DFT results

When N hopping between interstitial positions in niobium trialuminide (NbAl3) [#139] is calculated with r²SCAN (remark: not checked against measurements), the migration barrier for diffusion within the (001) plane (without zero-point energy) is 1.22 eV and the migration barrier for diffusion within the (001) plane (with zero-point energy) is 1.21 eV.
We ran r²SCAN+rVV10 on rescaled r²SCAN geometries on N hopping between interstitial positions in Ni2Al3 [#164] (remark: not checked against measurements; the lowest interstitial has a host atom off its site, which may take a high barrier to reach; in the undisturbed crystal it would dissolve less, bind to vacancies more strongly and perhaps move faster; the barrier within one plane is at rougher settings; one hop wasn't confirmed by a DFT saddle, so a barrier may be higher; reaching this path from the most stable site may cost more) and found that its migration barrier for diffusion within the (001) plane (without zero-point energy) is 0.72 eV and its migration barrier for diffusion within the (001) plane (with zero-point energy from r2SCAN) is 0.70 eV.
We ran PBEsol on rescaled r²SCAN geometries on P hopping between interstitial positions in Ti2AlC [#194] (remark: not checked against measurements) and found that its migration barrier for diffusion within the (001) plane (without zero-point energy) is 0.37 eV and its migration barrier for diffusion within the (001) plane (with zero-point energy from r2SCAN) is 0.35 eV.
We ran PBEsol on rescaled r²SCAN geometries on O hopping between interstitial positions in zirconium boride (ZrB2) [#191] (remark: not checked against measurements) and found that its migration barrier for diffusion within the (001) plane (without zero-point energy) is 0.98 eV and its migration barrier for diffusion within the (001) plane (with zero-point energy from r2SCAN) is 0.95 eV.